Relaxed structures from a DFT study of these cases:
- MoO2Cl2 adsorbed on a full inhibitor layer of 1,2-ethanedithiol (bound by ethanedithiol → C2H5S2* + ½ H2; 3.4 per nm²) on bare TiN(100)
- the reaction MoO2Cl2 → MoO2Cl* + Cl* at a full inhibitor layer of 1,2-ethanedithiol (bound by ethanedithiol → C2H5S2* + ½ H2; 3.4 per nm²) on bare TiN(100)
- the reaction [C2H4S2]H* + MoO2Cl2 → [C2H4S2]MoO2Cl* + HCl at a full inhibitor layer of 1,2-ethanedithiol (bound by ethanedithiol → C2H5S2* + ½ H2; 3.4 per nm²) on bare TiN(100)
- MoO2Cl2 adsorbed on a full inhibitor layer of 1,2-ethanedithiol (bound by ethanedithiol → C2H5S2* + ½ H2; 3.4 per nm²), less one molecule per cell, on bare TiN(100)
- the reaction MoO2Cl2 → MoO2Cl* + Cl* at a full inhibitor layer of 1,2-ethanedithiol (bound by ethanedithiol → C2H5S2* + ½ H2; 3.4 per nm²), less one molecule per cell, on bare TiN(100)

They can include metastable forms and reference structures, such as a clean host or a free molecule. Learned potentials proposed many of the starting structures, and made any amorphous part.

A slab (C12Cl2H30MoN80O2S12Ti80), relaxed in r2SCAN+rVV10 with the first 80 atoms held:
219
Lattice="13.3585 0 0 0 13.3585 0 0 0 27.5" pbc="T T F"
N 0 0 6
N 6.679 0 6
Ti 4.676 0.668 6
Ti 11.355 0.668 6
N 2.672 1.336 6
N 9.351 1.336 6
Ti 0.668 2.004 6
Ti 7.347 2.004 6
N 5.343 2.672 6
N 12.023 2.672 6
Ti 3.34 3.34 6
Ti 10.019 3.34 6
N 1.336 4.008 6
N 8.015 4.008 6
Ti 6.011 4.676 6
Ti 12.691 4.676 6
N 4.008 5.343 6
N 10.687 5.343 6
Ti 2.004 6.011 6
Ti 8.683 6.011 6
N 0 6.679 6
N 6.679 6.679 6
Ti 4.676 7.347 6
Ti 11.355 7.347 6
N 2.672 8.015 6
N 9.351 8.015 6
Ti 0.668 8.683 6
Ti 7.347 8.683 6
N 5.343 9.351 6
N 12.023 9.351 6
Ti 3.34 10.019 6
Ti 10.019 10.019 6
N 1.336 10.687 6
N 8.015 10.687 6
Ti 6.011 11.355 6
Ti 12.691 11.355 6
N 4.008 12.023 6
N 10.687 12.023 6
Ti 2.004 12.691 6
Ti 8.683 12.691 6
Ti 0 0 8.112
Ti 6.679 0 8.112
N 4.676 0.668 8.112
N 11.355 0.668 8.112
Ti 2.672 1.336 8.112
Ti 9.351 1.336 8.112
N 0.668 2.004 8.112
N 7.347 2.004 8.112
Ti 5.343 2.672 8.112
Ti 12.023 2.672 8.112
N 3.34 3.34 8.112
N 10.019 3.34 8.112
Ti 1.336 4.008 8.112
Ti 8.015 4.008 8.112
N 6.011 4.676 8.112
N 12.691 4.676 8.112
Ti 4.008 5.343 8.112
Ti 10.687 5.343 8.112
N 2.004 6.011 8.112
N 8.683 6.011 8.112
Ti 0 6.679 8.112
Ti 6.679 6.679 8.112
N 4.676 7.347 8.112
N 11.355 7.347 8.112
Ti 2.672 8.015 8.112
Ti 9.351 8.015 8.112
N 0.668 8.683 8.112
N 7.347 8.683 8.112
Ti 5.343 9.351 8.112
Ti 12.023 9.351 8.112
N 3.34 10.019 8.112
N 10.019 10.019 8.112
Ti 1.336 10.687 8.112
Ti 8.015 10.687 8.112
N 6.011 11.355 8.112
N 12.691 11.355 8.112
Ti 4.008 12.023 8.112
Ti 10.687 12.023 8.112
N 2.004 12.691 8.112
N 8.683 12.691 8.112
Ti 4.677 0.71 10.235
Ti 11.329 0.653 10.21
N 2.667 1.332 10.23
Ti 0.689 2.035 10.235
N 12.014 2.668 10.243
Ti 3.348 3.328 10.232
Ti 12.69 4.672 10.218
N 4.006 5.339 10.245
N 10.682 5.339 10.246
Ti 1.988 5.991 10.235
Ti 8.666 5.994 10.236
N 0.001 6.685 10.246
Ti 4.681 7.339 10.215
Ti 11.359 7.349 10.215
N 2.671 8.007 10.237
N 9.354 8.015 10.231
Ti 0.679 8.707 10.234
Ti 7.353 8.677 10.217
N 5.345 9.352 10.238
Ti 3.329 10.014 10.225
Ti 10.028 10.04 10.247
N 8.022 10.693 10.248
Ti 12.695 11.325 10.234
Ti 6.023 11.363 10.235
N 10.69 12.02 10.248
Ti 2.018 12.675 10.227
N 0.002 13.357 10.242
N 6.677 0.004 10.266
N 9.339 1.339 10.273
Ti 7.334 2.011 10.265
N 5.347 2.679 10.25
Ti 9.987 3.335 10.254
N 1.337 4.009 10.252
N 8.008 4.005 10.265
Ti 6.02 4.656 10.255
N 6.676 6.672 10.255
N 12.023 9.343 10.255
N 1.342 10.689 10.259
N 4.017 12.03 10.271
Ti 8.688 12.708 10.269
N 11.384 0.663 12.241
Ti 12.018 2.663 12.237
Ti 4 5.336 12.238
Ti 9.353 8.01 12.219
Ti 5.352 9.333 12.232
Ti 0.001 13.345 12.229
N 4.649 0.703 12.254
Ti 2.644 1.355 12.304
N 3.343 3.338 12.295
N 10.026 3.359 12.347
N 12.684 4.671 12.29
Ti 10.696 5.354 12.321
N 2.001 6.014 12.332
N 8.685 6.028 12.348
Ti 13.356 6.684 12.256
N 4.654 7.337 12.279
N 11.338 7.332 12.268
Ti 2.676 8.027 12.315
N 0.691 8.684 12.327
N 7.36 8.693 12.303
N 3.378 10.005 12.311
Ti 8.016 10.697 12.326
N 6.014 11.317 12.307
N 12.71 11.336 12.317
Ti 4.016 12.024 12.32
Ti 10.686 12.019 12.326
N 2.001 12.701 12.302
Ti 6.673 13.339 12.334
N 0.644 2.003 12.36
N 7.341 2.004 12.361
Ti 7.984 4.048 12.356
N 5.988 4.69 12.368
Ti 6.679 6.72 12.408
Ti 12.041 9.322 12.392
N 10.03 10.008 12.37
Ti 1.36 10.679 12.423
N 8.684 12.7 12.414
Ti 9.363 1.349 12.454
Ti 1.305 4.012 12.483
Ti 5.326 2.662 12.683
O 5.275 2.463 14.457
H 9.927 8.063 14.47
S 5.434 12.908 14.677
H 0.166 1.47 14.823
S 9.968 1.708 14.791
S 1.494 4.395 14.82
S 6.532 7.357 14.778
S 12.256 8.653 14.821
S 1.83 11.221 14.787
S 11.616 12.328 14.77
S 2.542 1.24 14.885
S 11.327 5.382 14.919
S 2.728 7.622 14.907
H 5.338 10.551 14.927
H 5.155 5.363 15.005
S 8.243 10.511 15.015
H 2.353 13.231 15.031
S 8.012 4.258 15.123
H 7.828 9.212 15.071
H 11.967 11.053 15.111
H 1.432 7.362 15.181
H 8.734 13.074 15.213
H 10.477 4.4 15.311
C 10.615 8.058 15.328
H 7.73 2.998 15.489
C 0.918 1.708 15.577
C 5.615 11.363 15.604
C 5.793 5.948 15.671
C 9.452 0.285 15.804
H 3.942 9.378 15.876
C 0.845 3.161 15.99
C 10.579 6.686 15.962
H 10.193 8.772 16.038
C 2.961 8.97 16.109
Mo 5.163 1.512 16.152
H 13.155 3.404 16.189
H 9.542 6.4 16.151
C 1.89 10.041 16.168
C 6.979 11.111 16.197
C 10.608 12.769 16.229
C 6.853 5.077 16.29
H 0.904 9.588 16.293
H 0.763 1.056 16.441
H 4.87 11.428 16.401
H 5.153 6.337 16.467
H 8.935 0.673 16.684
H 10.26 11.845 16.695
H 7.379 12.013 16.662
O 6.724 1.623 16.754
H 1.419 3.316 16.903
H 6.397 4.27 16.863
H 11.135 6.683 16.901
H 11.267 13.298 16.92
H 7.48 5.67 16.958
H 6.92 10.333 16.962
H 2.094 10.657 17.049
H 3.029 8.474 17.082
Cl 4.078 3.324 17.211
Cl 4.072 0.069 17.71

A slab (C12Cl2H30MoN80O2S12Ti80), relaxed in r2SCAN+rVV10 with the first 80 atoms held:
219
Lattice="13.3585 0 0 0 13.3585 0 0 0 27.5" pbc="T T F"
N 0 0 6
N 6.679 0 6
Ti 4.676 0.668 6
Ti 11.355 0.668 6
N 2.672 1.336 6
N 9.351 1.336 6
Ti 0.668 2.004 6
Ti 7.347 2.004 6
N 5.343 2.672 6
N 12.023 2.672 6
Ti 3.34 3.34 6
Ti 10.019 3.34 6
N 1.336 4.008 6
N 8.015 4.008 6
Ti 6.011 4.676 6
Ti 12.691 4.676 6
N 4.008 5.343 6
N 10.687 5.343 6
Ti 2.004 6.011 6
Ti 8.683 6.011 6
N 0 6.679 6
N 6.679 6.679 6
Ti 4.676 7.347 6
Ti 11.355 7.347 6
N 2.672 8.015 6
N 9.351 8.015 6
Ti 0.668 8.683 6
Ti 7.347 8.683 6
N 5.343 9.351 6
N 12.023 9.351 6
Ti 3.34 10.019 6
Ti 10.019 10.019 6
N 1.336 10.687 6
N 8.015 10.687 6
Ti 6.011 11.355 6
Ti 12.691 11.355 6
N 4.008 12.023 6
N 10.687 12.023 6
Ti 2.004 12.691 6
Ti 8.683 12.691 6
Ti 0 0 8.112
Ti 6.679 0 8.112
N 4.676 0.668 8.112
N 11.355 0.668 8.112
Ti 2.672 1.336 8.112
Ti 9.351 1.336 8.112
N 0.668 2.004 8.112
N 7.347 2.004 8.112
Ti 5.343 2.672 8.112
Ti 12.023 2.672 8.112
N 3.34 3.34 8.112
N 10.019 3.34 8.112
Ti 1.336 4.008 8.112
Ti 8.015 4.008 8.112
N 6.011 4.676 8.112
N 12.691 4.676 8.112
Ti 4.008 5.343 8.112
Ti 10.687 5.343 8.112
N 2.004 6.011 8.112
N 8.683 6.011 8.112
Ti 0 6.679 8.112
Ti 6.679 6.679 8.112
N 4.676 7.347 8.112
N 11.355 7.347 8.112
Ti 2.672 8.015 8.112
Ti 9.351 8.015 8.112
N 0.668 8.683 8.112
N 7.347 8.683 8.112
Ti 5.343 9.351 8.112
Ti 12.023 9.351 8.112
N 3.34 10.019 8.112
N 10.019 10.019 8.112
Ti 1.336 10.687 8.112
Ti 8.015 10.687 8.112
N 6.011 11.355 8.112
N 12.691 11.355 8.112
Ti 4.008 12.023 8.112
Ti 10.687 12.023 8.112
N 2.004 12.691 8.112
N 8.683 12.691 8.112
N 0.002 -0.001 10.246
Ti 4.676 0.71 10.239
Ti 11.33 0.654 10.211
N 2.667 1.332 10.238
Ti 0.688 2.032 10.233
N 12.014 2.669 10.239
Ti 3.347 3.328 10.234
Ti 12.691 4.672 10.218
N 4.007 5.34 10.243
N 10.681 5.339 10.246
Ti 1.987 5.992 10.234
Ti 8.666 5.995 10.236
N 0 6.686 10.244
Ti 4.682 7.34 10.212
Ti 11.358 7.348 10.215
N 2.671 8.007 10.236
N 9.354 8.015 10.231
Ti 0.677 8.708 10.234
Ti 7.353 8.675 10.217
N 5.344 9.352 10.237
Ti 3.329 10.014 10.227
Ti 10.03 10.04 10.246
N 8.022 10.692 10.248
Ti 12.697 11.327 10.235
Ti 6.021 11.363 10.232
N 10.691 12.021 10.249
Ti 2.017 12.675 10.232
N 6.677 0.004 10.266
N 9.339 1.34 10.271
Ti 7.333 2.011 10.263
N 5.346 2.679 10.251
Ti 9.987 3.335 10.253
N 1.337 4.009 10.251
N 8.009 4.004 10.265
Ti 6.022 4.656 10.254
N 6.677 6.672 10.254
N 12.023 9.345 10.256
N 1.342 10.689 10.261
N 4.016 12.031 10.271
Ti 8.689 12.708 10.269
N 11.383 0.667 12.242
Ti 12.023 2.662 12.23
Ti 4.009 5.337 12.233
Ti 9.355 8.009 12.218
Ti 5.351 9.332 12.23
Ti 0.001 13.343 12.237
N 4.648 0.702 12.255
Ti 2.628 1.358 12.312
N 0.641 2.004 12.347
N 3.34 3.343 12.305
N 10.026 3.358 12.349
N 12.684 4.673 12.291
Ti 10.693 5.35 12.322
N 2.001 6.01 12.341
N 8.685 6.028 12.347
Ti 13.348 6.687 12.252
N 4.655 7.338 12.278
N 11.337 7.333 12.266
Ti 2.674 8.022 12.31
N 0.69 8.684 12.326
N 7.36 8.693 12.304
N 3.379 10.005 12.314
Ti 8.018 10.694 12.324
N 6.017 11.314 12.298
N 12.71 11.337 12.321
Ti 4.02 12.029 12.325
Ti 10.686 12.021 12.326
N 2.002 12.699 12.314
Ti 6.679 13.338 12.33
N 7.34 2.002 12.355
Ti 7.981 4.047 12.356
N 5.989 4.69 12.367
Ti 6.682 6.722 12.406
Ti 12.041 9.327 12.392
N 10.03 10.009 12.37
Ti 1.364 10.677 12.433
N 8.685 12.698 12.414
Ti 9.362 1.35 12.454
Ti 1.318 4.036 12.479
Ti 5.326 2.658 12.676
O 5.285 2.447 14.447
H 9.916 8.086 14.46
H 13.041 2.468 14.703
S 5.419 12.866 14.656
S 9.927 1.691 14.795
S 1.365 4.218 14.846
S 6.524 7.347 14.781
S 12.248 8.651 14.821
S 1.812 11.166 14.813
S 11.63 12.356 14.774
S 2.571 1.169 14.934
S 11.308 5.395 14.917
S 2.69 7.556 14.888
H 5.336 10.508 14.917
H 5.146 5.352 14.983
S 8.237 10.501 15.016
S 7.999 4.249 15.125
H 1.381 7.334 15.14
H 7.826 9.201 15.069
H 12.007 11.091 15.115
H 2.376 13.163 15.076
H 8.73 13.03 15.197
H 10.478 4.402 15.32
C 10.601 8.069 15.321
C 0.364 2.833 15.476
H 7.717 2.986 15.479
C 5.603 11.326 15.591
C 5.776 5.935 15.66
C 9.429 0.255 15.797
H 3.93 9.288 15.867
C 1.19 1.686 16.021
C 10.543 6.695 15.95
H 10.183 8.785 16.031
Mo 5.154 1.476 16.127
H 9.501 6.417 16.117
C 2.946 8.886 16.105
H 0.573 0.797 16.174
C 1.882 9.964 16.179
C 6.966 11.092 16.194
C 10.603 12.767 16.229
H 13.099 3.221 16.287
C 6.827 5.058 16.286
H 0.895 9.515 16.307
H 4.851 11.39 16.382
H 5.127 6.319 16.45
H 8.895 0.63 16.673
O 6.715 1.588 16.736
H 10.275 11.832 16.688
H 7.354 12.002 16.653
H 6.363 4.246 16.845
H 11.081 6.686 16.899
H 11.242 13.31 16.928
H 1.678 1.961 16.957
H 7.446 5.644 16.967
H 6.913 10.319 16.963
H 3.016 8.383 17.073
H 2.096 10.571 17.064
Cl 4.037 3.274 17.168
Cl 4.098 0.031 17.717

A slab (C12Cl2H30MoN80O2S12Ti80, net moment 0.9 μB), relaxed in r2SCAN+rVV10 with the first 80 atoms held:
219
Lattice="13.3585 0 0 0 13.3585 0 0 0 27.5" pbc="T T F"
N 0 0 6
N 6.679 0 6
Ti 4.676 0.668 6
Ti 11.355 0.668 6
N 2.672 1.336 6
N 9.351 1.336 6
Ti 0.668 2.004 6
Ti 7.347 2.004 6
N 5.343 2.672 6
N 12.023 2.672 6
Ti 3.34 3.34 6
Ti 10.019 3.34 6
N 1.336 4.008 6
N 8.015 4.008 6
Ti 6.011 4.676 6
Ti 12.691 4.676 6
N 4.008 5.343 6
N 10.687 5.343 6
Ti 2.004 6.011 6
Ti 8.683 6.011 6
N 0 6.679 6
N 6.679 6.679 6
Ti 4.676 7.347 6
Ti 11.355 7.347 6
N 2.672 8.015 6
N 9.351 8.015 6
Ti 0.668 8.683 6
Ti 7.347 8.683 6
N 5.343 9.351 6
N 12.023 9.351 6
Ti 3.34 10.019 6
Ti 10.019 10.019 6
N 1.336 10.687 6
N 8.015 10.687 6
Ti 6.011 11.355 6
Ti 12.691 11.355 6
N 4.008 12.023 6
N 10.687 12.023 6
Ti 2.004 12.691 6
Ti 8.683 12.691 6
Ti 0 0 8.112
Ti 6.679 0 8.112
N 4.676 0.668 8.112
N 11.355 0.668 8.112
Ti 2.672 1.336 8.112
Ti 9.351 1.336 8.112
N 0.668 2.004 8.112
N 7.347 2.004 8.112
Ti 5.343 2.672 8.112
Ti 12.023 2.672 8.112
N 3.34 3.34 8.112
N 10.019 3.34 8.112
Ti 1.336 4.008 8.112
Ti 8.015 4.008 8.112
N 6.011 4.676 8.112
N 12.691 4.676 8.112
Ti 4.008 5.343 8.112
Ti 10.687 5.343 8.112
N 2.004 6.011 8.112
N 8.683 6.011 8.112
Ti 0 6.679 8.112
Ti 6.679 6.679 8.112
N 4.676 7.347 8.112
N 11.355 7.347 8.112
Ti 2.672 8.015 8.112
Ti 9.351 8.015 8.112
N 0.668 8.683 8.112
N 7.347 8.683 8.112
Ti 5.343 9.351 8.112
Ti 12.023 9.351 8.112
N 3.34 10.019 8.112
N 10.019 10.019 8.112
Ti 1.336 10.687 8.112
Ti 8.015 10.687 8.112
N 6.011 11.355 8.112
N 12.691 11.355 8.112
Ti 4.008 12.023 8.112
Ti 10.687 12.023 8.112
N 2.004 12.691 8.112
N 8.683 12.691 8.112
N 0.001 -0.001 10.242
Ti 4.677 0.71 10.234
Ti 11.329 0.654 10.21
N 2.667 1.332 10.23
Ti 0.689 2.034 10.237
N 12.014 2.668 10.243
Ti 3.348 3.328 10.23
Ti 12.69 4.671 10.218
N 4.006 5.34 10.243
N 10.682 5.34 10.247
Ti 1.987 5.991 10.235
Ti 8.666 5.995 10.237
N 0.001 6.684 10.246
Ti 4.681 7.339 10.214
Ti 11.358 7.349 10.215
N 2.67 8.007 10.237
N 9.354 8.016 10.232
Ti 0.678 8.707 10.234
Ti 7.352 8.675 10.217
N 5.344 9.352 10.238
Ti 3.329 10.014 10.225
Ti 10.028 10.04 10.247
N 8.021 10.693 10.248
Ti 12.695 11.325 10.234
Ti 6.022 11.363 10.234
N 10.69 12.021 10.248
Ti 2.017 12.676 10.227
N 6.677 0.004 10.263
N 9.339 1.34 10.273
Ti 7.334 2.011 10.264
N 5.347 2.679 10.257
Ti 9.989 3.336 10.253
N 1.337 4.009 10.254
N 8.008 4.005 10.265
Ti 6.02 4.657 10.254
N 6.676 6.672 10.255
N 12.023 9.344 10.256
N 1.342 10.689 10.259
N 4.016 12.03 10.268
Ti 8.688 12.708 10.27
N 11.383 0.664 12.242
Ti 12.019 2.662 12.237
Ti 4.001 5.333 12.236
Ti 9.353 8.01 12.219
Ti 5.351 9.333 12.232
Ti 0.001 13.345 12.229
N 4.654 0.706 12.256
Ti 2.645 1.357 12.303
N 3.349 3.337 12.296
N 10.026 3.359 12.348
N 12.686 4.67 12.291
Ti 10.695 5.353 12.321
N 2.002 6.014 12.332
N 8.685 6.028 12.349
Ti 13.356 6.685 12.255
N 4.654 7.337 12.279
N 11.338 7.333 12.268
Ti 2.677 8.027 12.313
N 0.69 8.684 12.328
N 7.359 8.694 12.304
N 3.378 10.005 12.31
Ti 8.015 10.697 12.324
N 6.012 11.32 12.309
N 12.71 11.336 12.318
Ti 4.014 12.021 12.311
Ti 10.685 12.019 12.326
N 2.001 12.701 12.302
Ti 6.674 13.342 12.329
Ti 9.364 1.35 12.449
N 0.644 2.003 12.363
N 7.337 2.005 12.36
Ti 7.981 4.046 12.354
N 5.984 4.683 12.367
Ti 6.68 6.723 12.404
Ti 12.041 9.323 12.391
N 10.029 10.009 12.37
Ti 1.359 10.68 12.421
N 8.684 12.699 12.414
Ti 1.303 4.013 12.479
Ti 5.326 2.656 12.68
O 5.272 2.482 14.474
H 9.927 8.065 14.472
S 5.452 12.919 14.685
H 0.175 1.459 14.82
S 9.961 1.707 14.793
S 1.5 4.391 14.819
S 6.529 7.364 14.778
S 12.255 8.658 14.824
S 1.84 11.223 14.787
S 11.614 12.327 14.773
S 2.549 1.24 14.89
S 11.337 5.388 14.918
S 2.731 7.622 14.907
H 5.338 10.57 14.934
H 5.159 5.369 15.018
S 8.244 10.508 15.017
H 2.361 13.229 15.035
S 8.021 4.28 15.125
H 7.825 9.21 15.072
H 11.961 11.051 15.111
H 1.435 7.361 15.181
H 8.729 13.07 15.207
H 10.497 4.4 15.314
C 10.616 8.059 15.331
H 7.765 3.018 15.501
C 0.921 1.704 15.578
C 5.622 11.375 15.616
C 5.798 5.958 15.68
C 9.444 0.281 15.802
H 3.945 9.377 15.878
C 0.837 3.158 15.984
C 10.582 6.686 15.963
H 10.192 8.771 16.042
H 9.546 6.397 16.149
C 2.963 8.969 16.11
Mo 5.162 1.538 16.164
H 13.143 3.397 16.167
C 1.892 10.04 16.167
C 6.985 11.107 16.206
C 10.601 12.767 16.228
C 6.864 5.094 16.298
H 0.906 9.586 16.285
H 0.765 1.054 16.442
H 4.877 11.439 16.412
H 5.159 6.349 16.476
H 8.925 0.666 16.682
H 10.254 11.842 16.694
H 7.394 12.001 16.678
O 6.715 1.651 16.784
H 1.395 3.318 16.906
H 6.417 4.287 16.877
H 11.136 6.684 16.902
H 11.256 13.297 16.922
H 7.491 5.693 16.961
H 6.919 10.323 16.963
H 3.031 8.473 17.082
H 2.09 10.653 17.051
Cl 4.074 3.352 17.201
Cl 4.086 0.087 17.717

A slab (C12H30N80S12Ti80), relaxed in r2SCAN+rVV10 with the first 80 atoms held:
214
Lattice="13.3585 0 0 0 13.3585 0 0 0 25" pbc="T T F"
N 0 0 6
N 6.679 0 6
Ti 4.676 0.668 6
Ti 11.355 0.668 6
N 2.672 1.336 6
N 9.351 1.336 6
Ti 0.668 2.004 6
Ti 7.347 2.004 6
N 5.343 2.672 6
N 12.023 2.672 6
Ti 3.34 3.34 6
Ti 10.019 3.34 6
N 1.336 4.008 6
N 8.015 4.008 6
Ti 6.011 4.676 6
Ti 12.691 4.676 6
N 4.008 5.343 6
N 10.687 5.343 6
Ti 2.004 6.011 6
Ti 8.683 6.011 6
N 0 6.679 6
N 6.679 6.679 6
Ti 4.676 7.347 6
Ti 11.355 7.347 6
N 2.672 8.015 6
N 9.351 8.015 6
Ti 0.668 8.683 6
Ti 7.347 8.683 6
N 5.343 9.351 6
N 12.023 9.351 6
Ti 3.34 10.019 6
Ti 10.019 10.019 6
N 1.336 10.687 6
N 8.015 10.687 6
Ti 6.011 11.355 6
Ti 12.691 11.355 6
N 4.008 12.023 6
N 10.687 12.023 6
Ti 2.004 12.691 6
Ti 8.683 12.691 6
Ti 0 0 8.112
Ti 6.679 0 8.112
N 4.676 0.668 8.112
N 11.355 0.668 8.112
Ti 2.672 1.336 8.112
Ti 9.351 1.336 8.112
N 0.668 2.004 8.112
N 7.347 2.004 8.112
Ti 5.343 2.672 8.112
Ti 12.023 2.672 8.112
N 3.34 3.34 8.112
N 10.019 3.34 8.112
Ti 1.336 4.008 8.112
Ti 8.015 4.008 8.112
N 6.011 4.676 8.112
N 12.691 4.676 8.112
Ti 4.008 5.343 8.112
Ti 10.687 5.343 8.112
N 2.004 6.011 8.112
N 8.683 6.011 8.112
Ti 0 6.679 8.112
Ti 6.679 6.679 8.112
N 4.676 7.347 8.112
N 11.355 7.347 8.112
Ti 2.672 8.015 8.112
Ti 9.351 8.015 8.112
N 0.668 8.683 8.112
N 7.347 8.683 8.112
Ti 5.343 9.351 8.112
Ti 12.023 9.351 8.112
N 3.34 10.019 8.112
N 10.019 10.019 8.112
Ti 1.336 10.687 8.112
Ti 8.015 10.687 8.112
N 6.011 11.355 8.112
N 12.691 11.355 8.112
Ti 4.008 12.023 8.112
Ti 10.687 12.023 8.112
N 2.004 12.691 8.112
N 8.683 12.691 8.112
N -0.001 0 10.242
Ti 4.682 0.667 10.224
Ti 11.345 0.657 10.224
N 2.67 1.334 10.242
Ti 7.368 1.981 10.241
N 5.349 2.674 10.24
Ti 3.316 3.332 10.215
Ti 10.019 3.353 10.24
N 8.016 4 10.248
Ti 6.035 4.691 10.239
Ti 12.693 4.655 10.233
N 4.009 5.341 10.24
N 10.689 5.347 10.246
Ti 1.991 5.998 10.23
Ti 8.671 6.001 10.232
Ti 4.686 7.345 10.223
Ti 11.359 7.354 10.222
N 2.669 8.009 10.243
N 9.35 8.017 10.234
Ti 7.341 8.668 10.237
N 5.342 9.357 10.24
Ti 3.321 10.018 10.202
Ti 12.687 11.322 10.231
Ti 6.032 11.375 10.25
N 4.009 12.025 10.239
N 10.687 12.019 10.24
Ti 1.999 12.69 10.224
Ti 8.678 12.686 10.24
N 6.683 0.002 10.262
N 9.359 1.336 10.273
Ti 0.673 2.036 10.254
N 12.017 2.665 10.264
N 1.333 4.012 10.26
N 0 6.683 10.25
N 6.679 6.679 10.256
Ti 0.668 8.711 10.252
N 12.018 9.346 10.256
Ti 10.022 10.037 10.255
N 1.333 10.693 10.258
N 8.014 10.681 10.253
Ti 5.355 2.657 12.226
Ti 4.002 5.332 12.23
Ti 9.336 8.017 12.227
Ti 5.332 9.344 12.248
N 3.344 10.034 12.228
Ti 3.998 12.026 12.234
Ti 0.008 13.353 12.227
N 11.383 0.62 12.254
N 4.667 0.667 12.317
Ti 2.656 1.369 12.316
N 7.357 2.01 12.335
N 3.367 3.338 12.293
N 10.006 3.376 12.29
Ti 8.012 4.015 12.334
N 12.69 4.672 12.328
Ti 10.695 5.37 12.32
N 2.015 6.028 12.338
N 8.694 6.016 12.33
Ti 0.011 6.686 12.255
N 4.674 7.336 12.309
N 11.347 7.345 12.283
Ti 2.667 8.022 12.29
N 7.337 8.679 12.339
Ti 7.981 10.694 12.338
N 12.698 11.353 12.34
Ti 10.682 12.006 12.33
N 2.005 12.712 12.315
N 8.691 12.687 12.321
Ti 6.68 0.007 12.448
Ti 9.388 1.338 12.352
N 0.656 2 12.406
Ti 12.008 2.651 12.367
Ti 1.333 4.033 12.448
N 5.998 4.667 12.355
Ti 6.663 6.666 12.423
N 0.681 8.682 12.389
Ti 12.032 9.325 12.408
N 10.006 10.008 12.367
Ti 1.344 10.695 12.412
N 5.985 11.357 12.371
H 9.654 8.273 14.434
S 10.715 2.231 14.616
H 5.537 4.062 14.651
S 3.735 8.596 14.697
H 12.741 13.333 14.739
S 6.907 0.468 14.846
S 1.657 4.399 14.836
H 5.386 11.144 14.764
S 1.833 11.239 14.821
S 3.151 1.382 14.939
H 0.249 2.453 14.946
S 11.311 5.675 14.889
S 6.819 6.921 14.909
S 11.956 8.949 14.898
S 10.638 12.108 14.895
S 7.928 3.923 15.011
S 7.712 10.551 15.021
H 11.303 10.864 15.039
H 2.938 0.049 15.122
H 7.839 2.572 15.149
H 4.536 7.603 15.136
H 7.327 9.245 15.094
C 10.327 8.25 15.305
H 10.798 4.513 15.374
C 6.198 4.237 15.501
C 11.963 13.194 15.5
C 0.921 2.945 15.649
H 0.959 9.123 15.577
C 6.105 11.224 15.58
C 11.364 1.156 15.939
C 10.341 6.852 15.892
C 6.053 5.659 15.998
H 9.314 6.487 15.964
H 9.847 8.914 16.03
C 1.677 9.835 15.98
H 4.986 5.866 16.137
C 6.23 12.65 16.06
C 1.931 1.958 16.19
H 5.948 3.518 16.284
C 2.982 9.13 16.275
H 12.436 12.679 16.34
H 5.781 10.574 16.396
H 5.233 12.994 16.354
H 12.116 1.732 16.482
H 0.319 3.31 16.488
H 10.533 0.966 16.623
H 1.441 1.063 16.587
H 3.694 9.79 16.774
H 10.809 6.865 16.877
H 2.813 8.24 16.885
H 1.262 10.222 16.915
H 6.878 12.699 16.937
H 2.527 2.413 16.984
H 6.543 5.767 16.968
